DFT results

ε-bismuth trioxide / r2SCANh / formation energy -1.2 eV per atom [experiment: Bi2O3 (monoclinic, P21/c): formation enthalpy -574 kJ/mol (298 K)]
C40 titanium disilicide (space group P6222) / GGA-PBEsol / formation energy -0.7 eV per atom [experiment: TiSi2 (Fddd): formation enthalpy -42.9 kcal/mol (298 K)]
Ti2FeIrSb2 (space group I-42d) / r²SCAN / formation energy -0.6 eV per atom
MnFeB2 (space group Amm2) / r²SCAN / formation energy -0.4 eV per atom